Simulation summary

Task: estimate the LC-ωPBE-D3(BJ)/SMD//B3LYP-D4 result for the aqueous cleavage of the Ge-Si bond of GeH-Si at a corner of a ten-atom cage cut from silicon and capped with H, as on a (111) face, with Si elsewhere (a cluster model of SiGe) by OH⁻ (1 M etchant, +3 explicit H2O, direct reaction, no adduct formed) (remark: this method missed its lab check).
Answer: G<sub>rel</sub> of the reactant complex (RC) at 25 °C, with the infinitely separated reactants set to zero 30.1 kJ/mol, ΔG(INT) relative to isolated reactants (bond cleaved, new group on central atom, T = 25 °C) 131.4 kJ/mol, free energy of the hydrogen-transfer transition state TS2 with respect to the isolated reactants at 25 °C 144.4 kJ/mol and free energy of the product complex with respect to the isolated reactants at 25 °C 56.0 kJ/mol

Q: What does DLPNO-CCSD(T)/CBS//B3LYP-D4 plus ωB97M-V/SMD solvation give for HF-induced Si–C bond scission in SiF<sub>3</sub>–CH<sub>3</sub> (low-k OSG cluster model) in water (associative pathway, 2 additional explicit waters, etchant concentration 1 mol/L) (remark: this method missed its lab check)?
A: The G<sub>rel</sub> of the reactant complex (RC) at 25 °C, with the infinitely separated reactants set to zero is 32.1 kJ/mol, the relative Gibbs energy of TS1 (Si-F bond forming and H transfer, 25 °C, separated reactants taken as zero) is 51.6 kJ/mol, the G(adduct intermediate) − G(separated reactants) at 25 °C is 45.8 kJ/mol, the Gibbs energy of the second transition state relative to the separated reactants (Si-O forms, Si-C breaks and 2 H transfers, 25 °C) is 153.4 kJ/mol and the free energy of the product complex with respect to the isolated reactants at 25 °C is -61.6 kJ/mol.

Q: What does r²SCAN-D4/SMD//B3LYP-D4 give for Ga-P bond breaking by OH⁻(aq) in GaP modeled as a Ga(OH)<sub>2</sub>(H<sub>2</sub>O)-PH<sub>2</sub> cluster (hydrolysis reaction, 4 additional explicit waters, etchant concentration 1 mol/L) (remark: this method missed its lab check; includes the metal's uptake of water; the metal may hold too few waters)?
A: The G<sub>rel</sub> of the reactant complex (RC) at 25 °C, with the infinitely separated reactants set to zero is -60.6 kJ/mol, the Gibbs energy of the intermediate relative to the separated reactants (with the bond broken and no new group other than water on the metal, 25 °C) is 11.7 kJ/mol and the free energy of the product complex with respect to the isolated reactants at 25 °C is -60.5 kJ/mol.

Q: What does LC-ωPBE-D3(BJ)/SMD//B3LYP-D4 give for Si–O bond scission by water in the low-k SiOCH cluster model Si(CH<sub>3</sub>)<sub>2</sub>F–OSiH<sub>3</sub> under aqueous conditions (associative route in pure H₂O, 3 explicit waters in addition to the reactants) (remark: this method missed its lab check)?
A: The G<sub>rel</sub> of the reactant complex (RC) at 25 °C, with the infinitely separated reactants set to zero is 27.3 kJ/mol, the first transition-state Gibbs energy referenced to infinitely separated reactants (silicon–oxygen bond formation and 2 hydrogen transfers, 25 °C) is 104.4 kJ/mol, the G(adduct intermediate) − G(separated reactants) at 25 °C is 93.9 kJ/mol and the free energy of the product complex with respect to the isolated reactants at 25 °C is 28.9 kJ/mol.

Task: estimate the ωB97M-V/SMD//B3LYP-D4 result for the Ge-Ge cleavage step of SiGe etching by aqueous HF (modeled with the Ge(SiH<sub>3</sub>)<sub>2</sub>(OH)-GeH<sub>3</sub> cluster) (1 M etchant, +3 explicit H2O, direct reaction, no adduct formed) (remark: this method missed its lab check).
Answer: G<sub>rel</sub> of the reactant complex (RC) at 25 °C, with the infinitely separated reactants set to zero 18.0 kJ/mol, G(TS) − G(separated reactants) at 25 °C for forming Ge-F, breaking Ge-Ge and transferring 4 H 138.3 kJ/mol and free energy of the product complex with respect to the isolated reactants at 25 °C 5.9 kJ/mol

Task: estimate the PBE0-D3(BJ)/SMD//B3LYP-D4 result for Ge-Si bond breaking by HF<sub>2</sub>⁻(aq) in SiGe modeled as a Ge(OH)<sub>2</sub>F-SiH<sub>3</sub> cluster (associative pathway, 3 additional explicit waters, etchant concentration 1 mol/L) (remark: this method missed its lab check).
Answer: G<sub>rel</sub> of the reactant complex (RC) at 25 °C, with the infinitely separated reactants set to zero 18.6 kJ/mol, relative Gibbs energy of TS1 (Ge-F bond forming and H transfer, 25 °C, separated reactants taken as zero) 25.4 kJ/mol, G<sub>rel</sub> of the 1st intermediate (adduct, T = 25 °C, referenced to separated reactants) 9.7 kJ/mol, Gibbs energy change from the separated reactants to transition state 2 (formation of the Ge–F bond accompanied by hydrogen transfer) at 25 °C 71.0 kJ/mol, Gibbs free energy of the second intermediate (adduct) relative to the separated reactants at 25 °C 37.5 kJ/mol and relative Gibbs energy of TS3 (Ge-Si scission, 25 °C, separated reactants = 0) 157.1 kJ/mol

Q: What does ωB97M-V/C-PCM//B3LYP-D4 give for the aqueous cleavage of the Si-N bond of Si(NHSiH3)2(OH)-NHSiH3 (a cluster model of silicon nitride) by HF with H3O⁺ (3 further explicit waters, etchant at 1 mol/L, its parts already together, associative path) (remark: this method missed its lab check)?
A: The G<sub>rel</sub> of the reactant complex (RC) at 25 °C, with the infinitely separated reactants set to zero is 1.5 kJ/mol, the first transition-state Gibbs energy referenced to infinitely separated reactants (silicon–fluorine bond formation and 2 hydrogen transfers, 25 °C) is 26.5 kJ/mol, the G<sub>rel</sub> of the 1st intermediate (adduct, T = 25 °C, referenced to separated reactants) is -14.2 kJ/mol, the free energy of the hydrogen-transfer transition state TS2 with respect to the isolated reactants at 25 °C is -19.0 kJ/mol, the Gibbs free energy of the second intermediate (adduct) relative to the separated reactants at 25 °C is -42.5 kJ/mol and the relative Gibbs energy of TS3 (Si-N scission, 25 °C, separated reactants = 0) is -19.5 kJ/mol.

Q: What does LC-ωPBE-D3(BJ)/SMD//B3LYP-D4 give for the breaking of the Si-N bond by OH⁻(aq) in SiN_x modeled as the cluster Si(OH)<sub>3</sub>-NH<sub>2</sub> (associative pathway, 4 additional explicit waters, etchant concentration 1 mol/L) (remark: this method missed its lab check)?
A: The G<sub>rel</sub> of the reactant complex (RC) at 25 °C, with the infinitely separated reactants set to zero is -0.6 kJ/mol, the relative Gibbs energy of TS1 (Si-O bond forming and H transfer, 25 °C, separated reactants taken as zero) is 47.6 kJ/mol, the G<sub>rel</sub> of the 1st intermediate (adduct, T = 25 °C, referenced to separated reactants) is 14.7 kJ/mol, the free energy of the hydrogen-transfer transition state TS2 with respect to the isolated reactants at 25 °C is 33.7 kJ/mol, the Gibbs free energy of the second intermediate (adduct) relative to the separated reactants at 25 °C is 1.2 kJ/mol and the Int3 adduct free energy vs. free reactants (25 °C) is -9.8 kJ/mol.

Task: estimate the LC-ωPBE-D3(BJ)/SMD//B3LYP-D4 result for W-O bond breaking by OH⁻(aq) in WO<sub>3</sub> modeled as a WO<sub>2</sub>(OH)-OWO<sub>2</sub>OH cluster (hydrolysis reaction, 2 additional explicit waters, etchant concentration 1 mol/L) (remark: this method missed its lab check; includes the metal's uptake of water; the metal may hold too few waters; forms with a further bridge, which can be much lower, were left out).
Answer: G<sub>rel</sub> of the reactant complex (RC) at 25 °C, with the infinitely separated reactants set to zero -101.2 kJ/mol, free energy barrier to W–O bond breaking measured from the isolated reactants at 25 °C -85.6 kJ/mol and free energy of the product complex with respect to the isolated reactants at 25 °C -93.6 kJ/mol

Q: What does ωB97M-V/SMD//B3LYP-D4 give for the cleavage of the Si–O bond in the Al silicate model cluster Si(OH)<sub>3</sub>-OAl(OH)<sub>2</sub>(H<sub>2</sub>O) by aqueous OH⁻ (associative pathway, 3 additional explicit waters, etchant concentration 1 mol/L) (remark: this method missed its lab check; includes the metal's uptake of water; the metal may hold too few waters; forms with a further bridge, which can be much lower, were left out)?
A: The G<sub>rel</sub> of the reactant complex (RC) at 25 °C, with the infinitely separated reactants set to zero is -75.2 kJ/mol, the first transition-state Gibbs energy referenced to infinitely separated reactants (silicon–oxygen bond formation and 2 hydrogen transfers, 25 °C) is 37.9 kJ/mol, the G(adduct intermediate) − G(separated reactants) at 25 °C is -15.1 kJ/mol, the free energy of the second transition state (Si–O bond breaking) relative to the isolated reactants at 25 °C is -14.2 kJ/mol and the free energy of the product complex with respect to the isolated reactants at 25 °C is -51.5 kJ/mol.

Q: What does r²SCAN-D4/SMD//B3LYP-D4 give for the aqueous cleavage of the Si-N bond of Si(NHSiH3)3-NH2 (a cluster model of silicon nitride) by NH2OH (by its O) (3 further explicit waters, etchant at 1 mol/L, associative path) (remark: this method missed its lab check)?
A: The G<sub>rel</sub> of the reactant complex (RC) at 25 °C, with the infinitely separated reactants set to zero is 13.1 kJ/mol, the activation free energy from the separated reactants to the first transition state (Si–O bond formation) at 25 °C is 60.6 kJ/mol, the G(adduct intermediate) − G(separated reactants) at 25 °C is 9.4 kJ/mol, the free energy of the second transition state (Si–N bond breaking) relative to the isolated reactants at 25 °C is 16.1 kJ/mol and the free energy of the product complex with respect to the isolated reactants at 25 °C is -21.3 kJ/mol.

Q: What does PBE0-D3(BJ)/SMD//B3LYP-D4 give for Si-O bond breaking by OH⁻(aq) in SiO<sub>2</sub> modeled as a Si(OH)<sub>3</sub>-OSi(OH)<sub>3</sub> cluster (associative pathway, 2 additional explicit waters, etchant concentration 1 mol/L) (remark: this method missed its lab check)?
A: The G<sub>rel</sub> of the reactant complex (RC) at 25 °C, with the infinitely separated reactants set to zero is -42.7 kJ/mol, the relative Gibbs energy of TS1 (Si-O bond forming and H transfer, 25 °C, separated reactants taken as zero) is 5.3 kJ/mol, the G(adduct intermediate) − G(separated reactants) at 25 °C is -9.4 kJ/mol, the free energy of the second transition state (Si–O bond breaking) relative to the isolated reactants at 25 °C is 5.4 kJ/mol and the free energy of the product complex with respect to the isolated reactants at 25 °C is -34.3 kJ/mol.

Q: What does ωB97M-V/C-PCM//B3LYP-D4 give for the cleavage of the Zr–O bond by H<sub>3</sub>PO<sub>4</sub> in water for the Zr(OH)<sub>3</sub>-OZr(OH)<sub>3</sub> cluster model of ZrO<sub>2</sub> (microsolvated by 3 extra waters, 1 mol/L etchant, metal binds the entering ligand first) (remark: this method missed its lab check; includes the metal's uptake of water; the metal may hold too few waters; forms with a further bridge, which can be much lower, were left out)?
A: The G<sub>rel</sub> of the reactant complex (RC) at 25 °C, with the infinitely separated reactants set to zero is -112.6 kJ/mol, the activation free energy from the separated reactants to the first transition state (Zr–O bond formation) at 25 °C is -99.0 kJ/mol, the Gibbs free energy of the first intermediate (bond intact, new non-water ligand on the metal) relative to the separated reactants at 25 °C is -161.0 kJ/mol, the G(TS2) − ΣG(isolated reactants) for the Zr–O bond-forming step at 25 °C is -95.4 kJ/mol, the G(INT2) − G(separated reactants) at 25 °C (bond intact, new non-aqua ligand on the metal) is -139.5 kJ/mol and the TS3 Gibbs energy vs. free reactants (2 H transfers, 25 °C) is -85.3 kJ/mol.

Task: estimate the ωB97M-V/SMD//B3LYP-D4 result for the aqueous cleavage of the Si-O bond of Si(CH=CH2)(OH)2-OSiH3 (a cluster model of a low-k film or a silane's monolayer) by water (associative route in pure H₂O, 3 explicit waters in addition to the reactants) (remark: this method missed its lab check).
Answer: G<sub>rel</sub> of the reactant complex (RC) at 25 °C, with the infinitely separated reactants set to zero 11.7 kJ/mol, G(adduct intermediate) − G(separated reactants) at 25 °C 99.1 kJ/mol and free energy of the product complex with respect to the isolated reactants at 25 °C 24.7 kJ/mol

Task: estimate the r²SCAN-D4/SMD//B3LYP-D4 result for the aqueous cleavage of the Ge-H bond of GeH(GeH3)2-H (a cluster model of germanium) by F⁻ (3 further explicit waters, etchant at 1 mol/L, direct path with no adduct) (remark: this method missed its lab check).
Answer: G<sub>rel</sub> of the reactant complex (RC) at 25 °C, with the infinitely separated reactants set to zero 32.9 kJ/mol, activation free energy ΔG‡ for Ge–H scission with Ge–F bond formation and H transfer at 25 °C (referenced to infinitely separated reactants) 156.0 kJ/mol and free energy of the product complex with respect to the isolated reactants at 25 °C 53.9 kJ/mol

Q: What does LC-ωPBE-D3(BJ)/SMD//B3LYP-D4 give for the aqueous cleavage of the Si-O bond of Si(OH)-O at a corner of the prism Si6O9, on the edge between its two triangles, whose other corners bear H (a cluster model of SiO2) by H3PO4 (3 further explicit waters, etchant at 1 mol/L, associative path) (remark: this method missed its lab check)?
A: The G<sub>rel</sub> of the reactant complex (RC) at 25 °C, with the infinitely separated reactants set to zero is 14.4 kJ/mol, the activation free energy from the separated reactants to the first transition state (Si–O bond formation) at 25 °C is 53.9 kJ/mol, the G(adduct intermediate) − G(separated reactants) at 25 °C is 40.7 kJ/mol, the ΔG(separated reactants → TS2) for Si–O bond cleavage with 2 transfers of H at 25 °C is 82.3 kJ/mol and the free energy of the product complex with respect to the isolated reactants at 25 °C is 23.1 kJ/mol.

Q: What does PBE0-D3(BJ)/SMD//B3LYP-D4 give for the splitting of the Si–F bond in Si(SiH<sub>3</sub>)<sub>3</sub>–F (a cluster mimicking Si after halogen-based etching) by molecular water under aqueous conditions (associative route in pure H₂O, 3 explicit waters in addition to the reactants) (remark: this method missed its lab check)?
A: The G<sub>rel</sub> of the reactant complex (RC) at 25 °C, with the infinitely separated reactants set to zero is 19.6 kJ/mol, the G(adduct intermediate) − G(separated reactants) at 25 °C is 70.4 kJ/mol, the ΔG(separated reactants → TS2) for Si–F bond cleavage with 2 transfers of H at 25 °C is 73.5 kJ/mol and the free energy of the product complex with respect to the isolated reactants at 25 °C is 18.5 kJ/mol.

Q: What does r²SCAN-D4/SMD//B3LYP-D4 give for the aqueous cleavage of the Si-Ge bond of SiH(OH)2-GeH3 (a cluster model of SiGe) by F⁻ (3 further explicit waters, etchant at 1 mol/L, associative path) (remark: this method missed its lab check)?
A: The G<sub>rel</sub> of the reactant complex (RC) at 25 °C, with the infinitely separated reactants set to zero is 5.2 kJ/mol, the activation free energy from the separated reactants to the first transition state (Si–F bond formation) at 25 °C is 36.3 kJ/mol, the G<sub>rel</sub> of the 1st intermediate (adduct, T = 25 °C, referenced to separated reactants) is 28.4 kJ/mol, the Gibbs free energy change at 25 °C from the separated reactants to the second intermediate, with the bond broken and a new group bonded to the central atom is -6.8 kJ/mol, the ΔG(TS3, H transfer) vs. separated reactants at 25 °C is -5.3 kJ/mol and the free energy of the product complex with respect to the isolated reactants at 25 °C is -74.2 kJ/mol.

Q: What does ωB97M-V/SMD//B3LYP-D4 give for Sc–O bond cleavage in ScF<sub>2</sub>(H<sub>2</sub>O)-OSc(OH)<sub>2</sub>(H<sub>2</sub>O) (a cluster model of Sc<sub>2</sub>O<sub>3</sub>) by HF together with H<sub>3</sub>O⁺ in aqueous solution (route starting with metal binding of the new group, in 1 M pre-associated etchant with 3 extra explicit solvent waters) (remark: this method missed its lab check; includes the metal's uptake of water; the metal may hold too few waters; forms with a further bridge, which can be much lower, were left out)?
A: The G<sub>rel</sub> of the reactant complex (RC) at 25 °C, with the infinitely separated reactants set to zero is -151.2 kJ/mol, the activation free energy from the separated reactants to the first transition state (Sc–F bond formation) at 25 °C is -142.9 kJ/mol, the ΔG(INT) relative to isolated reactants (bond unbroken, new metal-bound group other than H₂O, T = 25 °C) is -203.6 kJ/mol, the free energy of the second transition state (Sc–O bond breaking) relative to the isolated reactants at 25 °C is -152.7 kJ/mol and the free energy of the product complex with respect to the isolated reactants at 25 °C is -179.4 kJ/mol.

Q: What does ωB97M-V/C-PCM//B3LYP-D4 give for silicon–carbon bond scission by the HF<sub>2</sub>⁻ ion in water for SiC or SiCO modeled as the cluster Si(OH)<sub>3</sub>-C(SiH<sub>3</sub>)<sub>3</sub> (associative pathway, 3 additional explicit waters, etchant concentration 1 mol/L) (remark: this method missed its lab check)?
A: The G<sub>rel</sub> of the reactant complex (RC) at 25 °C, with the infinitely separated reactants set to zero is 2.0 kJ/mol, the activation free energy from the separated reactants to the first transition state (Si–F bond formation) at 25 °C is 57.3 kJ/mol, the G<sub>rel</sub> of the 1st intermediate (adduct, T = 25 °C, referenced to separated reactants) is 31.0 kJ/mol, the Gibbs energy of the second transition state relative to the separated reactants (Si-C breaks, 25 °C) is 83.6 kJ/mol, the Gibbs free energy change at 25 °C from the separated reactants to the second intermediate, with the bond broken and a new group bonded to the central atom is 59.0 kJ/mol and the free energy of the product complex with respect to the isolated reactants at 25 °C is -73.2 kJ/mol.

Task: estimate the ωB97M-V/C-PCM//B3LYP-D4 result for the aqueous cleavage of the Zr-N bond of Zr(OH)3-NH2 (a cluster model of the oxidised surface of a nitride of Zr) by water (3 further explicit waters, in pure water, hydrolysis) (remark: this method missed its lab check; includes the metal's uptake of water; the metal may hold too few waters).
Answer: G<sub>rel</sub> of the reactant complex (RC) at 25 °C, with the infinitely separated reactants set to zero -137.2 kJ/mol, free energy barrier to Zr–N bond breaking measured from the isolated reactants at 25 °C -82.8 kJ/mol and free energy of the product complex with respect to the isolated reactants at 25 °C -105.9 kJ/mol

Task: estimate the ωB97M-V/SMD//B3LYP-D4 result for cleavage of the Zr–O bond by the oxygen atom of NH<sub>2</sub>OH in a Zr(OH)<sub>3</sub>-OZr(OH)<sub>3</sub> cluster representing ZrO<sub>2</sub> in water (1 M etchant, +3 explicit H2O, direct reaction, no adduct formed) (remark: this method missed its lab check; includes the metal's uptake of water; the metal may hold too few waters; forms with a further bridge, which can be much lower, were left out).
Answer: G<sub>rel</sub> of the reactant complex (RC) at 25 °C, with the infinitely separated reactants set to zero -82.3 kJ/mol, Gibbs energy of the transition state relative to the separated reactants (Zr-O forms and Zr-O breaks, 25 °C) -31.3 kJ/mol and free energy of the product complex with respect to the isolated reactants at 25 °C -44.6 kJ/mol

Q: What does ωB97M-V/SMD//B3LYP-D4 give for H<sub>3</sub>PO<sub>4</sub>-mediated Si–N bond cleavage in the SiF<sub>3</sub>-NHSiH<sub>3</sub> cluster model of SiN_x in water (associative pathway, 3 additional explicit waters, etchant concentration 1 mol/L) (remark: this method missed its lab check)?
A: The G<sub>rel</sub> of the reactant complex (RC) at 25 °C, with the infinitely separated reactants set to zero is 26.3 kJ/mol, the activation free energy from the separated reactants to the first transition state (Si–O bond formation) at 25 °C is 29.7 kJ/mol, the G<sub>rel</sub> of the 1st intermediate (adduct, T = 25 °C, referenced to separated reactants) is 12.2 kJ/mol, the free energy of the hydrogen-transfer transition state TS2 with respect to the isolated reactants at 25 °C is 23.0 kJ/mol, the Gibbs free energy of the second intermediate (adduct) relative to the separated reactants at 25 °C is -12.1 kJ/mol and the G(TS3, Si-O forming) − G(separated reactants) at 25 °C is 6.9 kJ/mol.

Q: What does ωB97M-V/SMD//B3LYP-D4 give for Zr–N bond scission in Zr(OH)<sub>3</sub>-NH<sub>2</sub> (oxidized Zr nitride surface cluster) by aqueous HF in the presence of H<sub>3</sub>O⁺ (route starting with metal binding of the new group, in 1 M pre-associated etchant with 3 extra explicit solvent waters) (remark: this method missed its lab check; includes the metal's uptake of water; the metal may hold too few waters)?
A: The G<sub>rel</sub> of the reactant complex (RC) at 25 °C, with the infinitely separated reactants set to zero is -160.1 kJ/mol, the activation free energy from the separated reactants to the first transition state (Zr–F bond formation) at 25 °C is -116.9 kJ/mol, the ΔG(INT) relative to isolated reactants (bond unbroken, new metal-bound group other than H₂O, T = 25 °C) is -189.0 kJ/mol, the free energy of the second transition state (Zr–N bond breaking) relative to the isolated reactants at 25 °C is -149.5 kJ/mol and the free energy of the product complex with respect to the isolated reactants at 25 °C is -198.2 kJ/mol.